crystal	system	functional	remark	result
Sn-doped t-Hf$_{0.5}$Zr$_{0.5}$O$_{2}$ (P42/nmc) with 6.25% cation substitution and 3.12% of O sites vacant, the vacancies left uncompensated	unstressed, disorder represented by a single Hf$_{15}$Zr$_{15}$Sn$_{2}$O$_{62}$ quasirandom cell	DFT (LDA)	the same calculation in r2SCAN+rVV10 missed its lab check	mean static dielectric constant at fixed strain 39.3; lowest principal static κ at fixed strain 20.9; intermediate principal static dielectric constant at constant strain 45.9; maximum principal static dielectric constant, strain-clamped 51.2
tetragonal (P42/nmc) ZrO2 with Ge on 6.25% of the cation sites	clamped to the polar phase's (111) plane at +1% biaxial strain, in its own lowest orientation, one quasi-random Zr30Ge2O64 cell	DFT-PBEsol	the same calculation in r2SCAN+rVV10 missed its lab check	mean static dielectric constant at fixed strain 43.7; clamped out-of-plane static dielectric constant, with the fourfold axis tilted about 55° from the normal 34.2; lowest principal static κ at fixed strain 20.4; intermediate principal static dielectric constant at constant strain 43.3; maximum principal static dielectric constant, strain-clamped 67.4
Hf$_{0.5}$Zr$_{0.5}$O$_{2}$ in the tetragonal P42/nmc structure with Eu replacing 6.25% of the cations, charge-balanced by vacancies on 1.56% of the O sites	unstressed, disorder represented by a single Hf$_{15}$Zr$_{15}$Eu$_{2}$O$_{63}$ quasirandom cell	DFT (r2SCAN)	the same calculation in r2SCAN+rVV10 missed its lab check; the tetragonal cell is distorted, and is tetragonal only on average	mean static dielectric constant at fixed strain 40.5; lowest principal static κ at fixed strain 21.4; intermediate principal static dielectric constant at constant strain 45.9; maximum principal static dielectric constant, strain-clamped 54.1
polar orthorhombic (Pca21) Hf0.5Zr0.5O2	(001) film at 0% biaxial strain, one quasi-random Hf16Zr16O64 cell	DFT (r2SCAN)	not checked against measurements	mean static dielectric constant at fixed strain 23.6; low-frequency dielectric constant along the growth direction at constant strain 24.6; average high-frequency dielectric constant ε$_{∞}$ 4.88; ε$_{a}$ at fixed strain (static, long axis) 20.5; strain-clamped static dielectric constant ε$_{bb}$ 25.8; clamped static relative permittivity along the polar axis c 24.6
P21/c ZrO$_{2}$ with 12.5% of the cations replaced by Y and 6.25% by W	unstressed, disorder represented by a single Zr$_{26}$Y$_{4}$W$_{2}$O$_{64}$ quasirandom cell	DFT-PBEsol	-	mean static dielectric constant at fixed strain 21.7; lowest principal static κ at fixed strain 17.3; intermediate principal static dielectric constant at constant strain 22.8; maximum principal static dielectric constant, strain-clamped 25.0
rutile TiO$_{2}$ codoped with 1 Al_Ti and 1 Ta_Ti per 8 f.u.	minimum-energy configuration among those tried, (110) film with in-plane lattice fixed to MoO$_{2}$, SG Cm, ideal rutile axes a ≤ b, one domain, 0 K, constant strain	r²SCAN+rVV10 with PBEsol's Born charges and ε∞	this method missed its lab check; for one orientation of the dopants; the cell is polar, so this may be a frozen ferroelectric's response; undoped rutile TiO2 comes out much too soft	average static dielectric constant 59.7; static out-of-plane permittivity 79.3; static dielectric constant along a 58.9; static relative permittivity along the b axis 58.9; static dielectric constant along c 61.4
Ruddlesden-Popper phase Sr$_{2}$TiO$_{4}$ with 4 Ba substituted for Sr in a cell of 4 formula units	lowest arrangement found, stress-free, space group P4/nmm, the ideal Ruddlesden-Popper cell's axes a ≤ b, single domain at 0 K and fixed strain	r²SCAN+rVV10 with PBEsol's Born charges and ε∞	this method missed its lab check	average static dielectric constant 117; static dielectric constant along a 166; static relative permittivity along the b axis 166; static dielectric constant along c 19.4
TiO$_{2}$ in the rutile structure with Sr on 1 of the Ti sites and H on 2 of the interstitial sites in 8 formula units	clamped single-domain crystal at 0 K, lowest-energy atomic arrangement found, optimized at zero stress, space group Cm, referred to ideal rutile axes a ≤ b	DFT (LDA)	the same calculation in r2SCAN+rVV10 missed its lab check; the rutile cell is partly reconstructed; functionals disagree on how polar it is; one mode may be slightly unstable; undoped rutile TiO2 comes out much too soft	average static dielectric constant 48.1; static dielectric constant along a 44.2; static relative permittivity along the b axis 55.5; static dielectric constant along c 44.7
polar orthorhombic (Pca21) Hf$_{0.5}$Zr$_{0.5}$O$_{2}$ with Mg on 3.12% of the cation sites and compensating vacancies on 1.56% of the O sites	film orientation (111), +2% biaxial strain, Zr$_{16}$Hf$_{15}$MgO$_{63}$ simulation cell, one quasi-random structure	DFT-PBEsol	not checked against measurements	mean static dielectric constant at fixed strain 27.0; low-frequency dielectric constant along the growth direction at constant strain 25.7; average high-frequency dielectric constant ε$_{∞}$ 5.24; ε$_{a}$ at fixed strain (static, long axis) 22.4; strain-clamped static dielectric constant ε$_{bb}$ 29.5; clamped static relative permittivity along the polar axis c 29.2
t-phase (P42/nmc) ZrO$_{2}$ with Gd and Ce dopants on 12.5% and 6.25% of the cation sites and compensating vacancies on 3.12% of the O sublattice	unstressed, disorder represented by a single Zr$_{26}$Gd$_{4}$Ce$_{2}$O$_{62}$ quasirandom cell	DFT-PBEsol	the same calculation in r2SCAN+rVV10 missed its lab check; the tetragonal cell is distorted, and is tetragonal only on average	mean static dielectric constant at fixed strain 35.9; lowest principal static κ at fixed strain 27.6; intermediate principal static dielectric constant at constant strain 35.9; maximum principal static dielectric constant, strain-clamped 44.1
polar orthorhombic (Pca21) Hf0.5Zr0.5O2 with Y on 6.25% of the cation sites and compensating vacancies on 1.56% of the O sites	(111) film at +2% biaxial strain, one quasi-random Hf15Zr15Y2O63 cell	DFT (LDA)	not checked against measurements	mean static dielectric constant at fixed strain 26.0; low-frequency dielectric constant along the growth direction at constant strain 25.0; average high-frequency dielectric constant ε$_{∞}$ 5.23; ε$_{a}$ at fixed strain (static, long axis) 21.4; strain-clamped static dielectric constant ε$_{bb}$ 27.3; clamped static relative permittivity along the polar axis c 29.2
Si-doped m-ZrO$_{2}$ (space group P21/c), 6.25 cat.% Si, with uncompensated O vacancies at 3.12% of O sites	unstressed, disorder represented by a single Zr$_{30}$Si$_{2}$O$_{62}$ quasirandom cell	DFT (r2SCAN)	not checked against measurements	mean static dielectric constant at fixed strain 20.5; average high-frequency dielectric constant ε$_{∞}$ 5.19; lowest principal static κ at fixed strain 16.7; intermediate principal static dielectric constant at constant strain 20.1; maximum principal static dielectric constant, strain-clamped 24.7
anatase TiO$_{2}$:Bi (2 Bi replacing Ti, 1 O vacancy, 8-formula-unit cell)	lowest-energy arrangement identified, zero stress, space group P-1, ideal anatase setting with a ≤ b, monodomain, clamped (constant-strain) response at 0 K	DFT (LDA)	the same calculation in r2SCAN+rVV10 missed its lab check; the anatase cell is probably only metastable	average static dielectric constant 35.2; static dielectric constant along a 23.8; static relative permittivity along the b axis 54.1; static dielectric constant along c 27.7
Si-doped m-HfO$_{2}$ (space group P21/c), 3.12 cat.% Si, with uncompensated O vacancies at 1.56% of O sites	unstressed, disorder represented by a single Hf$_{31}$SiO$_{63}$ quasirandom cell	DFT (LDA)	not checked against measurements	mean static dielectric constant at fixed strain 17.6; average high-frequency dielectric constant ε$_{∞}$ 5.11; lowest principal static κ at fixed strain 14.3; intermediate principal static dielectric constant at constant strain 18.0; maximum principal static dielectric constant, strain-clamped 20.6
ZrO$_{2}$ in the tetragonal P42/nmc structure with Er replacing 6.25% of the cations, charge-balanced by vacancies on 1.56% of the O sites	epitaxially strained to the (111) plane of the polar phase at 0% biaxial strain, in its own lowest-energy orientation, single Zr$_{30}$Er$_{2}$O$_{63}$ SQS	DFT (r2SCAN)	the same calculation in r2SCAN+rVV10 missed its lab check	mean static dielectric constant at fixed strain 44.8; clamped out-of-plane static dielectric constant, with the fourfold axis tilted about 55° from the normal 43.4; lowest principal static κ at fixed strain 20.3; intermediate principal static dielectric constant at constant strain 56.6; maximum principal static dielectric constant, strain-clamped 57.6
tetragonal (P42/nmc) Hf0.5Zr0.5O2 with Lu on 12.5% of the cation sites and Ta on 12.5% of the cation sites	stress-free, one quasi-random Hf12Zr12Lu4Ta4O64 cell	r²SCAN+rVV10	this method missed its lab check	mean static dielectric constant at fixed strain 38.9; lowest principal static κ at fixed strain 21.7; intermediate principal static dielectric constant at constant strain 44.1; maximum principal static dielectric constant, strain-clamped 51.0
polar orthorhombic (Pca21) ZrO2 with Ce on 6.25% of the cation sites, with the dopants filling adjacent cation planes in turn, normal to the polar phase's c axis	stress-free, Zr30Ce2O64 cell	hybrid DFT (HSE06)	-	mean static dielectric constant at fixed strain 26.3; ε$_{a}$ at fixed strain (static, long axis) 21.8; strain-clamped static dielectric constant ε$_{bb}$ 27.9; clamped static relative permittivity along the polar axis c 29.2
tetragonal HfO$_{2}$:Sn (P42/nmc, Sn at 6.25% of cations)	epitaxially strained to the (001) plane of the polar phase at -2% biaxial strain, in its own lowest-energy orientation, single Hf$_{30}$Sn$_{2}$O$_{64}$ SQS	r²SCAN+rVV10	this method missed its lab check; the tetragonal cell is distorted, and is tetragonal only on average	mean static dielectric constant at fixed strain 30.0; static dielectric constant ε$_{33}$ along the film normal (fixed strain, 4-fold axis along the normal) 16.8; lowest principal static κ at fixed strain 16.8; intermediate principal static dielectric constant at constant strain 33.2; maximum principal static dielectric constant, strain-clamped 40.1
polar o-HfO$_{2}$ co-doped on the cation sublattice with La (3.12%) and Nb (3.12%)	unstressed, disorder represented by a single Hf$_{30}$LaNbO$_{64}$ quasirandom cell	hybrid DFT (HSE06)	-	mean static dielectric constant at fixed strain 22.1; ε$_{a}$ at fixed strain (static, long axis) 19.3; strain-clamped static dielectric constant ε$_{bb}$ 24.1; clamped static relative permittivity along the polar axis c 22.9
polar orthorhombic (Pca21) HfO2 with Sc on 9.38% of the cation sites and P on 9.38% of the cation sites	stress-free, one quasi-random Hf26Sc3P3O64 cell	DFT-PBEsol	-	mean static dielectric constant at fixed strain 23.0; ε$_{a}$ at fixed strain (static, long axis) 20.7; strain-clamped static dielectric constant ε$_{bb}$ 22.5; clamped static relative permittivity along the polar axis c 25.8
anatase TiO$_{2}$:Dy (2 Dy replacing Ti, 1 O vacancy, 12-formula-unit cell)	most stable configuration found, cell and ions fully relaxed, P1 symmetry, ideal anatase axes (a ≤ b), single-domain response at fixed strain, T = 0 K	r²SCAN+rVV10 with PBEsol's Born charges and ε∞	this method missed its lab check; the anatase cell is partly reconstructed	average static dielectric constant 30.0; static dielectric constant along a 26.1; static relative permittivity along the b axis 31.5; static dielectric constant along c 32.3
monoclinic (P21/c) Hf0.5Zr0.5O2 with La on 6.25% of the cation sites and compensating vacancies on 1.56% of the O sites	clamped to the polar phase's (001) plane at +3% biaxial strain, in its own lowest orientation, one quasi-random Hf15Zr15La2O63 cell	r²SCAN+rVV10	not checked against measurements	mean static dielectric constant at fixed strain 20.0; clamped out-of-plane static permittivity, with the long and twofold axes both in the film plane 22.2; average high-frequency dielectric constant ε$_{∞}$ 4.68; lowest principal static κ at fixed strain 17.1; intermediate principal static dielectric constant at constant strain 20.6; maximum principal static dielectric constant, strain-clamped 22.3
monoclinic (P21/c) ZrO2 with uncompensated vacancies on 1.56% of the O sites	stress-free, Zr32O63 cell	DFT (r2SCAN)	not checked against measurements	mean static dielectric constant at fixed strain 20.1; average high-frequency dielectric constant ε$_{∞}$ 5.04; lowest principal static κ at fixed strain 16.4; intermediate principal static dielectric constant at constant strain 21.0; maximum principal static dielectric constant, strain-clamped 22.8
HfO$_{2}$ (monoclinic, P21/c)	0% biaxial strain relative to the polar phase's (111) plane, lowest-energy orientation for this phase	DFT (LDA)	not checked against measurements; the monoclinic phase is strongly distorted	mean static dielectric constant at fixed strain 22.4; clamped out-of-plane static permittivity, long axis ≈55° and twofold axis ≈55° from the film normal, normal within its acute angle 19.6; average high-frequency dielectric constant ε$_{∞}$ 4.96; lowest principal static κ at fixed strain 15.2; intermediate principal static dielectric constant at constant strain 21.3; maximum principal static dielectric constant, strain-clamped 30.6